SrHgHfZrO$_{6}$ [Pc], temperature: 300; hybrid DFT (HSE06); lattice thermal conductivity in HSE06 at 300 K in the best direction: 2.29 W/(m K); mean lattice thermal conductivity with one isotope of each element at 300 K by the Boltzmann equation in HSE06: 2.13 W/(m K); share of the heat-carrying phonons' scattering that is by four-phonon collisions at 300 K by the Boltzmann equation in HSE06: 8.5 %; free path beyond which half of the heat is carried at 300 K by the Boltzmann equation in HSE06: 7.0 nm; lattice thermal conductivity along a at 300 K by the Boltzmann equation in HSE06: 2.28 W/(m K); lattice thermal conductivity along b at 300 K by the Boltzmann equation in HSE06: 1.87 W/(m K)
monoclinic GaScSrBaO5 [C2, #5], temperature: 300; hybrid DFT (HSE06); lattice thermal conductivity in HSE06 at 300 K in the best direction: 3.00 W/(m K); mean lattice thermal conductivity with one isotope of each element at 300 K by the Boltzmann equation in HSE06: 2.70 W/(m K); share of the heat-carrying phonons' scattering that is by four-phonon collisions at 300 K by the Boltzmann equation in HSE06: 6.6 %; free path beyond which half of the heat is carried at 300 K by the Boltzmann equation in HSE06: 48.3 nm; lattice thermal conductivity along a at 300 K by the Boltzmann equation in HSE06: 2.76 W/(m K); lattice thermal conductivity along b at 300 K by the Boltzmann equation in HSE06: 3.00 W/(m K)
Ba$_{5}$Au(PO$_{4}$)$_{3}$ [P6$_{3}$/m], temperature: 300; hybrid DFT (HSE06); lattice thermal conductivity in HSE06 at 300 K in the best direction: 0.71 W/(m K); mean lattice thermal conductivity with one isotope of each element at 300 K by the Boltzmann equation in HSE06: 0.66 W/(m K); share of the heat-carrying phonons' scattering that is by four-phonon collisions at 300 K by the Boltzmann equation in HSE06: 15.9 %; free path beyond which half of the heat is carried at 300 K by the Boltzmann equation in HSE06: 14.3 nm; lattice thermal conductivity along a at 300 K by the Boltzmann equation in HSE06: 0.63 W/(m K); lattice thermal conductivity along b at 300 K by the Boltzmann equation in HSE06: 0.63 W/(m K)
BaLa3SbSi3O13 [P21], temperature: 300; hybrid DFT (HSE06); lattice thermal conductivity in HSE06 at 300 K in the best direction: 0.85 W/(m K); mean lattice thermal conductivity with one isotope of each element at 300 K by the Boltzmann equation in HSE06: 0.82 W/(m K); share of the heat-carrying phonons' scattering that is by four-phonon collisions at 300 K by the Boltzmann equation in HSE06: 19.3 %; free path beyond which half of the heat is carried at 300 K by the Boltzmann equation in HSE06: 10.5 nm; lattice thermal conductivity along a at 300 K by the Boltzmann equation in HSE06: 0.85 W/(m K); lattice thermal conductivity along b at 300 K by the Boltzmann equation in HSE06: 0.81 W/(m K)
SrLaY$_{3}$Ge$_{3}$O$_{13}$ [P6$_{3}$], temperature: 300; hybrid DFT (HSE06); lattice thermal conductivity in HSE06 at 300 K in the best direction: 1.50 W/(m K); mean lattice thermal conductivity with one isotope of each element at 300 K by the Boltzmann equation in HSE06: 1.29 W/(m K); share of the heat-carrying phonons' scattering that is by four-phonon collisions at 300 K by the Boltzmann equation in HSE06: 15.1 %; free path beyond which half of the heat is carried at 300 K by the Boltzmann equation in HSE06: 7.1 nm; lattice thermal conductivity along a at 300 K by the Boltzmann equation in HSE06: 1.17 W/(m K); lattice thermal conductivity along b at 300 K by the Boltzmann equation in HSE06: 1.17 W/(m K)
BaLaY$_{3}$Si$_{3}$O$_{13}$ [P6$_{3}$], temperature: 300; hybrid DFT (HSE06); lattice thermal conductivity in HSE06 at 300 K in the best direction: 1.74 W/(m K); mean lattice thermal conductivity with one isotope of each element at 300 K by the Boltzmann equation in HSE06: 1.66 W/(m K); share of the heat-carrying phonons' scattering that is by four-phonon collisions at 300 K by the Boltzmann equation in HSE06: 9.9 %; free path beyond which half of the heat is carried at 300 K by the Boltzmann equation in HSE06: 20.2 nm; lattice thermal conductivity along a at 300 K by the Boltzmann equation in HSE06: 1.74 W/(m K); lattice thermal conductivity along b at 300 K by the Boltzmann equation in HSE06: 1.74 W/(m K)